{"formula": "Ge (Fd-3m) with N on 0.463% of the Ge sites (2.0×10²⁰ cm⁻³)", "case": "periodic array of neutral dopants, at the undoped r2SCAN lattice, no spin-orbit coupling, conduction band edge taken at L", "xc": "LAK on r2SCAN geometries", "remark": "not checked against measurements", "N contribution to the conduction band minimum [%]": 0.6, "CB edge exchange splitting (minority spin minus majority spin) [eV]": 0.008}